LiCoAlF6 (R3) by r²SCAN+U → average volume per atom 10.7 Å^3/atom
K3In2Bi3 (Cmcm) by r²SCAN+rVV10 → average volume per atom 35.8 Å^3/atom